Computed values

According to r²SCAN+rVV10, W(NtBu)2(NMe2)2 adsorbed on α-cristobalite SiO2(101) with 2.4 OSiMe3 and 2.4 OH per nm² (coverage 0.61 per nm², intact) (remark: one of several forms of this termination) has a deformation energy of the surface of 0.16 eV, a deformation energy of the adsorbate of 0.06 eV, an interaction energy of the deformed adsorbate and surface of -1.04 eV and a nonlocal dispersion term of the adsorption energy of -0.79 eV. At the r²SCAN+rVV10 level, NH₃ on amorphous Al₂O₃ with 7.2 OH/nm² (coverage 0.90 per nm², intact) (remark: one small patch, and a learned potential made the glass; the surface is metastable, as it has a lower form) shows a deformation energy of the surface of 0.42 eV, a deformation energy of the adsorbate of 0.01 eV, an interaction energy of the deformed adsorbate and surface of -1.66 eV, a nonlocal dispersion term of the adsorption energy of -0.13 eV, a zero-point energy change on adsorption of 0.13 eV and a highest harmonic wavenumber of the adsorbate of 3573 cm-1.